DFT results

Compound & Case & Theory & Remark & Result \\
\hline
a parallel bilayer of MoSe2 on WSe2 midway between AbA BcB and AbA CaC stacking & sites lettered from the bottom, anions in capitals, strained to a common lattice, in an applied vertical field D/ε0, positive upward, atoms held fixed & r²SCAN+rVV10 & not checked against measurements & energy relative to AbA BcB stacking at 2 V/nm 14.69 meV per unit cell \\
the gas-phase dissociation HfCl4(AsH3) → HfCl4 + AsH3 & - & PBE0-D3(BJ)//ωB97X-D3(BJ) & not checked against measurements & 0 K bond dissociation energy 0.33 eV \\
an O vacancy near the interface of HfO2 on Si(001) & 3.2 Å into the amorphous HfO2 from interface 2, the lower (001) face of Si against HfO2, at a site bonded to 3 Hf, Fermi level at the VBM of Si, against O2 molecules & HISS & one site in one model; not converged with the cell's size; a lower structure may be missing; not checked against measurements & formation energy, charge state +2 5.36 eV \\
clean Si(100)-p(2×2) surface with asymmetric dimers & C atom (in CH3Zn; bonded to 3 H and Zn) of reacted ZnMe2 (split into CH3Zn (on Si) and CH3 (on Si)), at a coverage of 0.85/nm² & HSE06 ΔSCF on r²SCAN+rVV10 geometries & its lab check passed, but had no case like this; other products may be lower & C 1s core ionization energy (relative to the vacuum level of the surface with no adsorbate, calibrated using one experimental peak) 288.51 eV \\
fcc Cu(111)–C49 ZrSi$_{2}$(001) contact & layers listed bottom to top, 19:4 commensurate supercell, up to 2.4% strain, close-packed directions misaligned by 1° between successive crystals & r2SCAN & an idealized interface & Bader charge per area on the lower Cu (positive = electron loss) -1.8 e/nm²; net Bader charge per unit area of the upper ZrSi$_{2}$ 1.8 e/nm² \\
otherwise H-covered Si(001)-2×1, with one As atom just under the site & reaction Si2H6(g) → SiH3* + SiH3* (dissociative adsorption) at the two atoms of one dimer (bare Si and bare Si), 2.36 nm² cell & transition-state theory on HSE06-D3(BJ)//r²SCAN+rVV10 & r2SCAN+rVV10 missed its lab check on barriers; a lower path may exist & log10(rate/s⁻¹) per free site from the gas at 1 Torr, 400 °C -3.9; log10(rate/s⁻¹) per free site from the gas at 1 Torr, 600 °C -2.4; log10(rate/s⁻¹) per free site from the gas at 1 Torr, 800 °C -1.4; log10(rate/s⁻¹) per free site from the gas at 1 Torr, 1000 °C -0.7; log10 of the surface reaction rate constant in s⁻¹, starting from the adsorbed state, at 400 °C 2.1; log10 of the surface reaction rate constant in s⁻¹, starting from the adsorbed state, at 600 °C 4.5 \\
InH$_{2}$⁺ + Br + 2e⁻ channel in electron ionization of gaseous InH$_{2}$Br & - & r²SCAN-D4//ωB97X-D3(BJ) & not checked against measurements & reaction threshold energy from thermochemistry at 0 K 10.47 eV \\
bare C54 TiSi$_{2}$(001) surface & reaction Ru(dmpd)2 → C14H21Ru* + H* (by C-H scission; Ru(dmpd)2 = bis(2,4-dimethylpentadienyl)ruthenium), 1.57 nm² supercell & rev-vdW-DF2//r²SCAN+rVV10 & not checked against measurements; other bonds change too; the slab has a lower form & reaction energy from the separated reactants to the adsorbed products, with the surface annealed -2.84 eV \\
the reaction HI* → H* + I* on Ru(0001) & - & optB88-vdW//rev-vdW-DF2 & the same calculation in rev-vdW-DF2 missed its lab check; the path may rise further; only an estimate, as no saddle converged & activation energy (E$_{a}$) relative to the adsorbed reactant state 0.00 eV; apparent activation energy relative to the gas-phase reactant -0.76 eV \\
amorphous form of InGaZnO$_{4}$ & O atom (neighbours Ga at 1.92 Å (which has 4 O), Ga at 1.94 Å (4 O), Zn at 1.99 Å (5 O), In at 2.28 Å (6 O); 2.47 Å from the defect) at an O vacancy (charge +2; the missing O was bonded to 2 In and 1 Ga; nearest metals Ga at 2.4 Å, In at 2.5 Å, In at 2.5 Å, Ga at 3.0 Å and Zn at 3.1 Å) & r²SCAN ΔSCF & not checked against measurements; a learned potential made the glass; without the cell's charged background, about 0.2 eV higher per unit of positive charge & O 1s core-level shift (CLS) from the mean O binding energy in the pristine film 0.95 eV \\
gas-phase reaction InH2(iBu) → InH3 + Me2C=CH2 & - & ωB97M(2)//PBE0-D3(BJ) & not checked against measurements & enthalpy of activation at 298 K (one step) 125.9 kJ/mol \\
clean Mo(110) surface & surface Mo atom (bonded to 10 Mo, and to Al of the adsorbate; 0.1 Å below the adsorbate-free surface's top heavy atom; one of 2 alike) beside reacted AlMe2(OiPr) (split into C4H10AlO (on Mo) and CH3 (on Mo)), at a coverage of 0.89/nm² & RPBE ΔSCF on r²SCAN+rVV10 geometries & its lab check passed, but had no case like this; other products may be lower & molybdenum 3d5/2 electron binding energy below the Fermi level after calibration against a single experimental peak 227.43 eV; molybdenum 3d5/2 core-electron binding energy shift (ΔCEBE) from the same level in the substrate -0.47 eV \\